crystal  space group  system  theory  remark  result
Si  -  Zn on a lattice site neighboring Pt on a lattice site, charge -1, spin 1/2, about Cs symmetry, nucleus: Si with 1 Pt at 2.32 Å and 3 Si at 2.35 to 2.39 Å, 2.32 Å from the atom with the most spin, mean of 2 alike  r2SCAN on HSE06 geometries  sensitive to the k-mesh; rough, as it's sensitive to the k-mesh; the isotropic part lacks core polarization  isotropic HFCC of ²⁹Si -21.6 MHz; axial component b of the ²⁹Si hyperfine tensor (A∥ = a + 2b) -5.08 MHz
clean Mo(100) + 2.5 F/nm²  -  recoil ejection of MoF from the surface, kick along the outward normal to the group MoF as a whole with ligands that it shared with its neighbours, which has 9 Mo-Mo and 1 F-Mo bonds to the surface and whose Mo lies 1.67 Å below the highest atom, 0.79 nm² cell at 0 K, one trajectory after a recoil of 7.908 eV  r2SCAN molecular dynamics  -  magnetic moment summed over the atomic spheres of the MoF at 15.34 fs 0.00 μB; magnetic moment summed over the atomic spheres of the MoF at 31.86 fs 2.48 μB; magnetic moment summed over the atomic spheres of the MoF at 50.37 fs 3.11 μB; magnetic moment summed over the atomic spheres of the MoF at 73.57 fs 3.62 μB; magnetic moment summed over the atomic spheres of the MoF at 96.45 fs 3.67 μB; magnetic moment summed over the atomic spheres of the MoF at 128.17 fs 3.90 μB
unmodified WO3(001) in the monoclinic phase  -  ordered monolayer of the carboxylic acid C12H22O2 (R-COOH → RCOO* + H*, R = undec-10-enyl, H* on a surface anion), 3.69 molecules per nm², 2 per cell  r2SCAN+rVV10 on rev-vdW-DF2 geometries  this kind of calculation missed its lab check; such changes were mostly too negative; protons moved, so the layer isn't quite the equation's product  work function change upon coating (vacuum level shift, no band bending) -1.55 eV
low-density a-InGaZnO4 (ρ = 4.75 g/cm³)  -  Zn atom (neighbours O at 1.88, 1.89 and 1.92 Å; nearest metal Ga at 3.04 Å; 2.85 Å from the defect) at an O vacancy (charge +2; the missing O was bonded to 1 In and 3 Zn; nearest metals Zn at 2.0 Å, Zn at 2.5 Å, In at 2.5 Å, Zn at 2.9 Å and Zn at 3.2 Å)  LAK on r2SCAN geometries  such values missed their lab check; a learned potential made the glass  ⁶⁷Zn quadrupolar coupling constant C_Q 54.7 MHz; electric field gradient asymmetry parameter 0.18
amorphous indium gallium oxide with an atomic In:Ga ratio of 1:2  -  O atom (bonded to 1 In and 2 Ga at 1.85 to 2.06 Å), defect-free, quenched sample 5  LAK on r2SCAN geometries  such values missed their lab check; a learned potential made the glass  electric quadrupole coupling constant C_Q of the O-17 nucleus 6.38 MHz
wurtzite Al0.750Lu0.250N, 180° domain wall, (11-20) wall plane  -  the armchair inversion boundary, one random arrangement of 240 sites  PBEsol on r2SCAN+rVV10 geometries  not checked against measurements  domain wall energy per unit area 248 mJ/m²; average domain wall migration barrier per unit area for a one-step advance of a flat wall 179 mJ/m²
α-Al2O3  R-3c  vacant Al site neighboring C on the Al site, charge +3, C3 symmetry, local vibrational mode: the highest of 2, 2-fold degenerate  PBEsol at r2SCAN's lattice  its lab check passed, but had no case like this; the ground state's spin is unsure  harmonic wavenumber 1467 cm^-1
ZnO  P63mc  Zn vacancy at the threading screw (c-type) dislocation, Burgers vector [0001], line along [0001], lowest core structure found, one defect per 10.4 Å of line  HSE06 on r2SCAN geometries  the same calculation in r2SCAN missed its lab check in Si  binding energy to the dislocation (positive = attractive) at a Fermi level 0.39 eV above the VBM 5.97 eV; binding energy to the dislocation (positive = attractive) at a Fermi level 2.42 eV above the VBM 1.99 eV
GaN  -  vacant Ga site neighboring Si on the Ga site, net spin 1 μB at charge -1 and 0 μB at charge -2  DD-r2SCAN  such barriers missed their lab check, and real ones can be far lower  classical thermal barrier for electron capture from the 1D configuration-coordinate model, starting charge state -1 0.25 eV; Marcus activation energy for electron capture by the defect in charge state -1 0.30 eV; Marcus barrier height for hole trapping at the defect with charge -2 0.89 eV
HfZrO4  Pc  Ga on Hf's site next to N on O's site, an ordered alloy, in its lowest form at each charge  DD-r2SCAN  the supercell may bias an open shell's anisotropy; not checked against measurements  biaxial strain coefficient of the formation energy ((001) plane, tensile strain positive) in charge state +1, Fermi energy at the valence-band maximum -30 meV/%; formation energy change per unit tensile strain under [100] uniaxial stress, q = +1, EF at the valence band maximum -3 meV/%
Al3Sc  Pm-3m  L12 structure, in compression along [111], other stresses relaxed  r²SCAN  -  (V − V0)/V0 at 12% strain in compression -6.3 %
bare beta-Ga2O3(010)  -  reaction Ga* + 3 iPrOH(g) → Ga vacancy holding 3 H + Ga(OiPr)3(g) at a top Ga atom (originally bonded to 3 O), 1.37 nm² cell  r2SCAN+rVV10  this method missed its lab check on which materials etch; the surface is metastable, as it has a lower form  overall reaction energy per removed atom -2.10 eV
the reaction Ti(C6H6)2(g) + 2 SiH2I2(g) → TiSi2(s) + C6H6(g) + 3 C2H2(g) + 2 H2(g) + 4 I(g)  -  -  CCSD(T) with measured sublimation enthalpies and rev-vdW-DF2's formation energy of the solid  -  ΔH_rxn(298 K) 11.24 eV
cubic Pt  Fm-3m  rhenium on the platinum sublattice at the γus configuration for (111) slip by 1/6[11-2]  PBEsol on r2SCAN geometries  not checked against measurements; the reference site may not be converged  E_seg at the site nearest the fault plane, negative for binding -0.020 eV; ΔE_seg (most favorable site near the fault, negative = segregation favored) -0.042 eV
gaseous BH3(AsH3)  -  name: (arsine)trihydridoboron  G0W0@ωB97X-D3(BJ)//ωB97X-D3(BJ)  -  binding energy of occupied level 1 counted down from the HOMO, degenerate levels counted once 11.3 eV; binding energy of occupied level 2 counted down from the HOMO, degenerate levels counted once 11.4 eV; binding energy of occupied level 3 counted down from the HOMO, degenerate levels counted once 14.6 eV; binding energy of occupied level 4 counted down from the HOMO, degenerate levels counted once 17.0 eV
reaction Mo(N(CH3)2)4* → Mo(CH3NCH2)(N(CH3)2)3* + H* on Si-terminated tetragonal MoSi2(112) precovered with 19.4 Mo per nm²  -  1.65 nm² cell  harmonic transition-state theory on r2SCAN+rVV10//rev-vdW-DF2  the same calculation in rev-vdW-DF2 missed its lab check on clean surfaces' barriers; may be too fast, as any rise to the separated fragments isn't counted  log10 k_fwd (s⁻¹) at 200 °C 11.1; log10 k_fwd (s⁻¹) at 300 °C 11.5; log10 k_fwd (s⁻¹) at 400 °C 11.7; log10 of the reactive sticking coefficient at 300 °C 0.0